Computed values

[r²SCAN] YHf2 [P6/mmm], (10-11) surface (remark: on (10−11), next to Hf): energy barrier for dissociating gaseous CH4 on the surface (r²SCAN) = 0.28 eV, kinetic barrier to dissociation of surface-bound CH4 with the r2SCAN meta-GGA = 0.46 eV, transition-state energy E_TS for dissociative adsorption of CH4 (r²SCAN) = 0.28 eV
[HSE] LaY12Zr2MoO24 [R-3]: theoretical energy gap = 0.92 eV
[r²SCAN+U+rVV10] La2NiHfO6 [P21/c]: volume = 12.9 Å^3/atom
[r²SCAN] Cs12Ag5BiCuTa5Te24 [F222]: bulk modulus K = 12 GPa
[r²SCAN+rVV10] trigonal TlScW2O8 [P-3m1, #164]: bulk modulus K = 44 GPa
[r²SCAN+rVV10] monoclinic Ga2Al2Ge4TeSe3 [P2/m, #10]: shear modulus G = 22 GPa, elastic modulus = 55 GPa
[HSE] triclinic PbTi8Ge15O48 [P1, #1]: enthalpy of formation = -2.12 eV per atom
[HSE06+D3] monoclinic Cs2Li3CuTe3 [C2/m, #12]: theoretical smallest direct gap = 2.04 eV, theoretical SOC-corrected band gap = 1.82 eV, D_calc = 5.01 g cm⁻³, energy relative to the most stable decomposition products = 51 meV per atom
[r²SCAN+rVV10] Cd3Zn6Al2S11 [P31m]: enthalpy of formation = -0.96 eV per atom
[r²SCAN+rVV10] monoclinic Y4ScN5 [C2/m, #12], (31-2) slab: E_surf = 1.32 J m⁻²
[r²SCAN] AlB2-type GdB2, (11-22) slab: E_surf = 1.79 J m⁻²
[r²SCAN] hexagonal Ti2Ni3Pd3 [P63/mmc, #194], neutral Ni vacancy defect, μ_Ni at the Ni-rich limit: ΔE_f = 1.86 eV
[r²SCAN] monoclinic MgNb35N18 [Cm, #8], Mg as a dilute alloying solute: impurity solution enthalpy = 0.67 eV, dissolution energy per dopant atom at saturation = 0.86 eV, change in supercell volume induced by a single dopant atom = -0.4 Å³, dopant–vacancy binding energy = 0.25 eV
[r²SCAN+rVV10] monoclinic NaSbO2(OH)2 [C2/c, #15]: bulk modulus K = 56 GPa
[r²SCAN] CdZnO2 [Pmc21], (010) surface: E_surf = 0.96 J m⁻²
[vdW-DF-cx] rhombohedral Sb(SeO3)F3 [R-3m, #166]: net magnetic moment μ = 0.00 μB per atom
[r²SCAN] trigonal Ti2Fe2CoAl [P3m1, #156]: volume = 12.2 Å^3/atom
[r²SCAN] Mo2C [I41/amd]: net magnetic moment μ = 0.00 μB per atom
[r²SCAN] rhombohedral RbSc4As3Te2 [R-3m, #166]: γ (most stable face and termination) = 0.47 J m⁻², work function Φ for the most stable facet and termination = 1.47 eV
[r²SCAN+rVV10] tetragonal Mg3ZnO4 [I4/mmm, #139]: shear modulus G = 121 GPa, elastic modulus = 295 GPa
[r²SCAN] trigonal V3GaSi5 [P3121, #152], (02-21) slab: vacuum work function = 4.50 eV
[r²SCAN+rVV10] orthorhombic SiBrCl [Cmcm, #63], (110) slab: E_surf = 0.07 J m⁻²
[r²SCAN] hexagonal NiTe: bulk modulus K = 107 GPa [experimental value: bulk modulus 103 GPa]
[r²SCAN] orthorhombic BaLa4Au4 [Immm, #71]: volume = 31.6 Å^3/atom